Computed values

| formula | symmetry | case | method | result |
|---|---|---|---|---|
| orthorhombic MgNi2O3 | #71 | at 600 kelvin | r²SCAN+U | lattice thermal conductivity 15 W/mK; lattice thermal conductivity κl in the absence of isotopic disorder 15 W/mK; κ_lat (grain size 100 nm) 7.9 W/mK; lattice contribution to the thermal diffusivity 3.5 mm²/s; CV/V 4.23 MJ/(m³ K); anharmonic linewidth/frequency (heat-capacity-weighted, %) 2.9 |
| orthorhombic GeVO4 | #65 | at 300 kelvin | r²SCAN+U | lattice thermal conductivity along the a axis 23 W/mK; lattice thermal conductivity along the b axis 26 W/mK; phonon thermal conductivity parallel to c 36 W/mK |
| triclinic BaAu2SiSe3S | #1 | at 300 kelvin | r²SCAN+rVV10 | lattice thermal conductivity 1.0 W/mK; lattice thermal conductivity κl in the absence of isotopic disorder 1.0 W/mK; κ_lat (grain size 100 nm) 0.84 W/mK; lattice contribution to the thermal diffusivity 0.70 mm²/s; CV/V 1.47 MJ/(m³ K); anharmonic linewidth/frequency (heat-capacity-weighted, %) 3.1 |
| β-K2Hg3Ge2S8 | - | at 300 kelvin | r²SCAN+rVV10 | lattice thermal conductivity 0.82 W/mK; lattice thermal conductivity κl in the absence of isotopic disorder 0.82 W/mK; κ_lat (grain size 100 nm) 0.65 W/mK; lattice contribution to the thermal diffusivity 0.55 mm²/s; CV/V 1.48 MJ/(m³ K); anharmonic linewidth/frequency (heat-capacity-weighted, %) 3.4 |
| RbEuO2 | R-3m | at 600 K | r2SCAN | lattice thermal conductivity along the a axis 3.7 W/mK; lattice thermal conductivity along the b axis 3.7 W/mK; phonon thermal conductivity parallel to c 1.8 W/mK |
| tetragonal Al2TeS4 | #87 | at 300 kelvin | r2SCAN | lattice thermal conductivity along the a axis 5.5 W/mK; lattice thermal conductivity along the b axis 5.5 W/mK; phonon thermal conductivity parallel to c 8.8 W/mK |
| rhombohedral K3Cu3As2 | #166 | at 300 kelvin | r2SCAN | lattice thermal conductivity along the a axis 0.68 W/mK; lattice thermal conductivity along the b axis 0.68 W/mK; phonon thermal conductivity parallel to c 0.62 W/mK |
| Y2Ti4O11 | C2/c | at 600 K | r2SCAN | lattice thermal conductivity 1.8 W/mK; lattice thermal conductivity κl in the absence of isotopic disorder 1.8 W/mK; κ_lat (grain size 100 nm) 1.7 W/mK; lattice contribution to the thermal diffusivity 0.55 mm²/s; CV/V 3.27 MJ/(m³ K); anharmonic linewidth/frequency (heat-capacity-weighted, %) 7.1 |
| rhombohedral CaTi4(AsO4)6 | #148 | at 300 kelvin | r2SCAN | lattice thermal conductivity along the a axis 1.6 W/mK; lattice thermal conductivity along the b axis 1.6 W/mK; phonon thermal conductivity parallel to c 1.8 W/mK |
| PtSiS | Pca21 | at 300 K | r2SCAN | lattice thermal conductivity along the a axis 38 W/mK; lattice thermal conductivity along the b axis 26 W/mK; phonon thermal conductivity parallel to c 41 W/mK |
| monoclinic Nb2O5 | #11 | at 600 kelvin | r²SCAN+rVV10 | lattice thermal conductivity along the b axis 5.6 W/mK |
| orthorhombic Mg7SiN6 | #72 | at 600 kelvin | r2SCAN | lattice thermal conductivity along the a axis 4.6 W/mK; lattice thermal conductivity along the b axis 4.5 W/mK; phonon thermal conductivity parallel to c 3.9 W/mK |